- Sc5Sb4Te (I4/m): r2SCAN+SOC (remark: doubtful: it includes the strain energy of another functional's geometry) formation enthalpy -1.20 eV/atom
- Sc<sub>3</sub>GaO (Pm-3m, No. 221): HSE06 hybrid DFT computed bandgap 0.00 eV
- HfNi<sub>2</sub>Ru<sub>4</sub>Zn (Amm2, No. 38): HSE06 hybrid DFT average volume per atom 13.6 Å³ per atom
- Fe<sub>3</sub>Ir (P6<sub>3</sub>/mmc, No. 194), +1.5% biaxial strain in the (0001) plane: r2SCAN meta-GGA (remark: doubtful) elastic strain energy 10.11 meV/atom
- Ti<sub>2</sub>RuNi<sub>2</sub>Ga<sub>5</sub> (P4/mmm, No. 123): HSE06 hybrid DFT computed bandgap 0.00 eV
- C<sub>8</sub>H<sub>8</sub>OSe<sub>2</sub> (P-1, No. 2), at 0.5 GPa: BEEF-vdW computed bandgap 1.82 eV
- Ti<sub>5</sub>Cu<sub>4</sub>Al (P4/mmm, No. 123): DFT (PBEsol) average volume per atom 14.2 Å³ per atom
- SrZnIn (C2/m, No. 12): SOGGA density of states within about 0.2 eV of the Fermi energy 0.521 states/eV per atom
- CdAlBSnO<sub>6</sub> (R3, No. 146): PET-OMat-S (machine-learned potential) average volume per atom 12.0 Å³ per atom
- ZrPt4S4Se6 (P3m1): r2SCAN+D3(BJ) average volume per atom 20.9 Å³ per atom
- C<sub>4</sub>H<sub>6</sub>Se<sub>4</sub> (P2<sub>1</sub>/c, No. 14): rVV10 average volume per atom 13.2 Å³ per atom
- CCl<sub>3</sub>F<sub>3</sub>Si (C2/m, No. 12): BEEF-vdW (remark: doubtful) effective mass of electrons 2.11 m0
- SnW<sub>2</sub>S<sub>8</sub> (P-3m1, No. 164): r2SCAN+D3(BJ) crystallographic density D<sub>x</sub> 4.312 g/cm3, mean nearest-neighbour distance 2.215 Å, unit-cell edge length a 7.107 Å, cell length c 6.540 Å, mean first-shell distance at the S site 2.359 Å
- LaCo<sub>2</sub>B<sub>2</sub> (I4/mmm, No. 139), on the lattice of LaTi2B2: HSE06 hybrid DFT computed bandgap 0.00 eV
- NaSbS<sub>2</sub> (C2/m, No. 12), -1.5% biaxial strain in the (001) plane: r2SCAN meta-GGA (remark: doubtful) elastic strain energy 3.305 meV/atom
- Zr2C (P-3m1): MN12-SX computed bandgap 0.00 eV
- SrZrTeO6 (P312), at 6 GPa: TPSS effective mass of electrons 0.57 m0
- CoAu2Ni2 (I4mm): DFT (PBEsol) formation enthalpy 0.13 eV/atom
- Be2Zn2STe3 (Pmm2), at 2 GPa: r2SCAN meta-GGA optical absorption threshold at 10 per micron 3.365 eV, reflectance (589 nm) 23.70 %, index of refraction at 589 nm 2.897, extinction coefficient at 589 nm 0.009, index of refraction at 193 nm 2.144, extinction coefficient at 193 nm 2.629
- Al<sub>4</sub>GeSb<sub>2</sub>Se (I-42m, No. 121): r2SCAN meta-GGA harmonic mean of the directional hole effective masses 0.238 m0, modulus of rigidity (Hill average) 33.52 GPa, Young's modulus (Voigt–Reuss–Hill average) 84.30 GPa, elastic stiffness constant C<sub>11</sub> 88.29 GPa, elastic stiffness constant C<sub>12</sub> 43.22 GPa
- LaGeNbO6 (P-31c): DFT (PBEsol) modulus of rigidity (Hill average) 54.42 GPa, Young's modulus (Voigt–Reuss–Hill average) 145.4 GPa, elastic stiffness constant C<sub>11</sub> 269.0 GPa, elastic stiffness constant C<sub>12</sub> 136.9 GPa, elastic stiffness constant C<sub>13</sub> 98.79 GPa
- Li<sub>2</sub>TeF<sub>6</sub> (P-31c, No. 163): DFT (PBEsol) effective mass of electrons 1.68 m0
- Co<sub>8</sub>Pt (I4/mmm, No. 139): WC net spin moment 1.48 μB/atom
- NaAuSe2 (C2/m): optPBE-vdW computed bandgap 0.00 eV
- ErZrBi (P4/nmm, No. 129): r2SCAN meta-GGA net spin moment 0.85 μB/atom
- Ti<sub>15</sub>Al<sub>6</sub>Bi<sub>2</sub>As (Fmmm, No. 69): r2SCAN meta-GGA formation enthalpy -0.37 eV/atom
- ZrNi<sub>4</sub>Sb (F-43m, No. 216): DFT (PBEsol) net spin moment 0.16 μB/atom
- TiNb<sub>2</sub>Mn<sub>3</sub> (P4/mmm, No. 123), +3.6% uniaxial strain along [001]: PET-OMat-S (machine-learned potential) elastic strain energy 16.04 meV/atom, longitudinal stress in uniaxial tension (+) or compression (−) 10.01 GPa
- BaZnSi (P6<sub>3</sub>/mmc, No. 194), +2.4% biaxial strain in the (10-10) plane: MVS density of states within about 0.2 eV of the Fermi energy 0.215 states/eV per atom
- Ba<sub>2</sub>AgAu<sub>4</sub>Sb<sub>3</sub> (P-4m2, No. 115): DFT (PBEsol) average volume per atom 25.1 Å³ per atom
- ZrTeSe4 (C2/m), -3% biaxial strain in the (100) plane: HSE06+D3 effective mass of electrons 0.51 m0
- Y<sub>2</sub>Ni<sub>3</sub> (Cmce, No. 64): r2SCAN+rVV10 density of states within about 0.2 eV of the Fermi energy 0.680 states/eV per atom